Simulation summary

rSCAN gives a freestanding sheet of MnBi₂Te₄ a largest on-site spin moment of 4.326 Bohr magnetons.
GGA-PBEsol predicts that Ru₂B₃ (P6₃/mmc) (-0.5% biaxial strain in the (0001) plane) has a relative change in the (0001) interplanar spacing of 0.208 %.
When unstrained MgO (Fm-3m) is measured, the electronic permittivity is 3.01 and the refractive index is 1.74 (mean index). GGA-PBE gives MgO (+3% biaxial strain in the (001) plane) a lowest optical phonon frequency at Γ (imaginary shown as negative) of 274.8 cm-1, an average high-frequency dielectric constant of 3.294, a static refractive index n(0) averaged over directions of 1.815 and a linear birefringence (e-ray index minus o-ray index) of -0.030.
DFT-LDA gives CdI2-type MgI2 (P-3m1) (+2% biaxial strain in the (0001) plane, other dimensions held) a calculated direct band gap of 3.528 eV.